Q: What does r2SCAN give for a Si vacancy near the interface of SiO2 on 4H-SiC(11-20) (2.3 Å into the 4H-SiC from interface 1, at a site bonded to 4 C) (remark: one site in one model; the defect moves or rebonds away from this site; its rebonding leaves an atom further out short of a bond; a broken-symmetry spin state; the same calculation in HSE06 missed its lab check)?
A: The ε(+1/0) − E_VBM, 4H-SiC is 1.49 eV.